Zr2InSn in P4/mmm, Sn_In^0 defect, 32-site supercell, all Δμ = 0 relative to the elemental phases
functional: r2SCAN
energy of formation: 0.06 eV

MgHg3ZnTe5 in Cm, V_Hg^0 defect (site 1 of 3), 30-site supercell, all Δμ = 0 relative to the elemental phases
functional: r2SCAN
energy of formation: 1.61 eV

La2GeMoO8 in I-4, V_La^0 defect (site 2 of 2), 24-site supercell, all Δμ = 0 relative to the elemental phases
functional: r2SCAN+rVV10
energy of formation: 14.72 eV

spinel CdIn2Se4 in Fd-3m, V_Cd^0 defect, 28-site supercell, all Δμ = 0 relative to the elemental phases
functional: r2SCAN
energy of formation: 3.47 eV

YPd2Si in P6_3/mmc, Pd_i^0 defect, 32-site supercell, all Δμ = 0 relative to the elemental phases
functional: r2SCAN
energy of formation: -0.26 eV

Pb7SnSe8 in P-1, neutral Pb vacancy (site 2 of 4), 32-atom cell, from the pure elements
functional: PBEsol
energy of formation: 1.59 eV

TaMo4Si3 in C2/c, neutral Ta vacancy, 32-atom cell, from the pure elements
functional: PET-OMat-S (machine-learned potential)
energy of formation: 1.55 eV

NaAgIn2Te4 in I-4, Ag_In^0 defect (site 2 of 2), 32-site supercell, all Δμ = 0 relative to the elemental phases
functional: r2SCAN
energy of formation: 2.28 eV

Ba2SrPd9 in C2/m, V_Pd^0 defect (site 1 of 3), 36-site supercell, all Δμ = 0 relative to the elemental phases
functional: r2SCAN
energy of formation: 1.26 eV

MgCd2Hg2Te5 in Cm, Hg_i^0 defect, 30-site supercell, all Δμ = 0 relative to the elemental phases
functional: PET-OMat-S (machine-learned potential)
energy of formation: 1.09 eV

Cs2AuAs in Cmcm, V_Au^0 defect, 32-site supercell, all Δμ = 0 relative to the elemental phases
functional: r2SCAN+D3(BJ)-ATM
remark: doubtful: it includes the strain energy of another functional's geometry
energy of formation: 1.66 eV

BaBiBO4 in C2/m, V_Bi^0 defect, 42-site supercell, all Δμ = 0 relative to the elemental phases
functional: HSE06
energy of formation: 5.52 eV